First-principles data

Within DFT-PBEsol, F at the Σ11 (113)[1-10] symmetric tilt grain boundary in fcc Al (one solute atom per 0.93 nm²) (remark: only its sign in r2SCAN was checked against measurements) is found to have a change in ideal work of separation per segregant atom, Rice-Wang thermodynamic model, segregant remaining at its as-fractured site (negative if embrittling) of -1.06 eV. Within r²SCAN on HSE06 geometries, a defect pair of O at a substitutional site and Be at a substitutional site in diamond (C) (charge +1, spin 1/2, about Cs symmetry, nucleus: C with 3 C at 1.50 to 1.51 Å and 1 Be at 1.75 Å, with the most spin) is found to have a net spin within the atom's Voronoi cell of 0.259 electrons. The etch step (*O)SiF3 + HF(g) + NH3(g) → *OH + NH3(g) + SiF4(g) (HF breaking the last Si-O back bond, with NH3 as the proton's relay; once the site has reacted with 1 HF) on amorphous SiO2 with 4.1 OH per nm² (at a site where one Si atom starts bonded to F at 1.56, F at 1.57, F at 1.57, O at 1.59 Å, 1.45 nm² cell) was studied in RPBE//r²SCAN+rVV10 (remark: r2SCAN+rVV10 missed its lab check on barriers; a barrierless path may exist; a higher saddle may lie on the way; one patch of a glass that a learned potential made; one site of one small amorphous model; the saddle covers only a later part of the step; the surface is metastable, as it has a lower form), where its intrinsic barrier from the adsorbed state equals 0.64 eV and its energy of the TS referenced to the separated reactants equals -0.41 eV. Within DFT-r2SCAN, Ag on Ba's site in rhombohedral BaTiO3 [R3m] (remark: the spin is unsure) is found to have a number of unpaired electrons (q = +1) of 0.0, a number of unpaired electrons (q = 0) of 1 and a number of unpaired electrons (q = -1) of 0.0. Within HSE06 ΔSCF on r²SCAN+rVV10 geometries, a surface As atom (bonded to 2 Ga and In, and to O of the adsorbate; 0.5 Å below the adsorbate-free surface's top heavy atom) beside reacted H2O2 (split into OH (on As) and OH (on Ga)) on bare In0.5Ga0.5As(110) (coverage 0.69 per nm²) (remark: its lab check passed, but had no case like this; the alloy is an ordered stand-in; its calibration, in a metal, may not carry over; other products may be lower) is found to have an As 3d5/2 core-level binding energy (CLBE, from the surface's pre-adsorption vacuum level, aligned to one measured peak) of 46.76 eV. zb-GaN:Li,Hf with Li on 4.17% and Hf on 8.33% of cation sites (cell and ions relaxed to zero stress, single Ga42Hf4Li2N48 SQS cell) was studied in DFT-r2SCAN (remark: not checked against measurements), where its energy relative to the wurtzite-type (B4) structure equals 49.5 meV per formula unit. Within PW6B95-D3(BJ)//ωB97X-D3(BJ), Si(CH3)3(N(CH3)2) + SiCl(CH3)3 → SiCl(CH3)2(N(CH3)2) + Si(CH3)4 (gas phase, ligand exchange) (remark: not checked against measurements) is found to have an enthalpy of the singlet transition state for step 2 of 2 relative to the separated reactants at 298 K of 197.7 kJ mol⁻¹. An O-site vacancy in hexagonal La2O3 (charge -2, spin 1, on the O site with 4 La at a mean 2.39 Å, about C3v symmetry, nucleus: O with 4 La at 2.35 to 2.48 Å, 8.49 Å from the atom with the most spin) was studied in DFT-HSE06, where its ¹⁷O principal hyperfine coupling constant (smallest in magnitude) equals 2.25 MHz, its intermediate-magnitude principal value of the ¹⁷O hyperfine tensor equals 2.25 MHz, its oxygen-17 hyperfine interaction tensor eigenvalue farthest from zero equals 2.75 MHz and its core-polarization contribution to the ¹⁷O isotropic hyperfine coupling constant equals -0.07 MHz. Within PBE0-D3(BJ)/SMD//B3LYP-D4, the reaction of the HF2⁻ anion with Ga(OH)2(H2O)–OGa(OH)2(H2O) (model compound for Ga2O3) that cleaves the Ga–O linkage in water (3 added explicit waters, c(etchant) = 1 mol/L, via initial addition of the new group to the metal) (remark: this method missed its lab check; the change with temperature is unreliable; the metal has fewer neighbors than in many solids, so may react far more easily than its film; the metal may hold too few waters; ωB97M-V's barriers on metals are below measured ones; forms with a further bridge, which can be much lower, were left out) is found to have a log10 of the per-bond transition state theory rate in s⁻¹ at 80 °C in 1 M etchant of 9.1. Within DFT-HSE06, a defect pair of Ti replacing Si and F replacing C in 4H-SiC (ground-state configuration in each charge state) (remark: not checked against measurements) is found to have a trace of the relaxation volume tensor for q = +3, EF at the VBM of 7.9 Å³, a V_rel (q = +3, EF = CBM) of 9.0 Å³, a linear strain dependence of the formation energy under in-plane biaxial tension on (001), defect charge +3, Fermi level pinned at the valence band edge of -343 meV/%, a strain sensitivity of the defect formation energy under [100] uniaxial tensile stress, signed minimum over orientations (q = +3, Fermi level at VBM) of -145 meV/% and a max. dE_f/dε over orientations (uniaxial stress ∥ [100], tensile ε > 0, q = +3, EF = E_VBM) of -120 meV/%. Within PBEsol on HSE06 geometries, a defect pair of Ge replacing Al and B replacing Al in AlN (charge 0, spin 1/2, about C1 symmetry, nucleus: B with 4 N at 1.58 to 1.69 Å, part of the defect, 3.14 Å from the atom with the most spin) (remark: this charge is never the stable one) is found to have an isotropic ¹¹B hyperfine coupling constant of 24.9 MHz, a dipolar hyperfine coupling T of ¹¹B (A∥ = a_iso + 2T) of 2.40 MHz, a ¹¹B nuclear quadrupole coupling eQV_zz/h of -0.38 MHz and a net spin within the atom's Voronoi cell of 0.021 electrons. Within HSE06-D3(BJ)//r²SCAN+rVV10, the reaction SbH3(g) → SbH2* + H* (dissociative adsorption) at the two atoms of one dimer (bare As and bare As) on bare GaAs (001) slab with a c(4×4)β surface reconstruction (central dimer of the block, 1.28 nm² surface cell) (remark: r2SCAN+rVV10 missed its lab check on barriers; other bonds change too) is found to have an activation energy of the reverse reaction of 0.44 eV. Within r²SCAN molecular dynamics, the recoil ejection of Cu from the surface of O-modified Cu(111) (6.1 O nm⁻² added to the bare surface) (θ = 0° kick along the outward normal to Cu, anchored by 9 Cu-Cu and 1 Cu-O bonds, 1.13 Å below the highest atom, 0.66 nm² cell, 0 K) (remark: this method missed its lab check on differences between elements' cohesive energies; it probably has to squeeze past another atom; from the kinematics of one elastic head-on hit from behind, so not a sputtering threshold) is found to have a kinematic minimum of the He ion energy for producing the threshold recoil of 31.2 eV, a kinematic minimum of the Ne ion energy for producing the threshold recoil of 9.51 eV, a kinematic minimum of the Ar ion energy for producing the threshold recoil of 7.34 eV, a kinematic minimum of the Kr ion energy for producing the threshold recoil of 7.09 eV, a kinematic minimum of the Xe ion energy for producing the threshold recoil of 7.92 eV and a knock-on threshold (incident electron energy) of 172 keV. Within CCSD(T)//ωB97X-D3(BJ), the gas-phase dissociative ionization e⁻ + RhCp(C2H4) → RhCp + C2H4⁺ + 2 e⁻ (remark: not checked against measurements; some of this molecule's thresholds have a large triples correction) is found to have a thermodynamic energy threshold E_thr at 0 K of 12.48 eV. interstitial C in the W(100) subsurface (1.2 C atoms/nm², lowest-energy site 2.15–4.3 Å below the surface) was studied in rev-vdW-DF2, where its max. host atom displacement equals 0.48 Å and its host deformation energy equals 1.86 eV. gaseous MnCp(CO)(CNMe) (name: carbonyl(cyclopentadienyl)(methyl isocyanide)manganese) was studied in binary-encounter-Bethe (BEB) theory on G0W0 levels//ωB97X-D3(BJ) (remark: not checked against measurements; a ground state's spin is unsure), where its electron collisional ionisation rate coefficient in a Maxwellian plasma with kT_e = 2 eV equals 1.8e-15 m³/s, its electron collisional ionisation rate coefficient in a Maxwellian plasma with kT_e = 3 eV equals 9.3e-15 m³/s, its electron collisional ionisation rate coefficient in a Maxwellian plasma with kT_e = 5 eV equals 4.5e-14 m³/s and its electron collisional ionisation rate coefficient in a Maxwellian plasma with kT_e = 10 eV equals 2e-13 m³/s.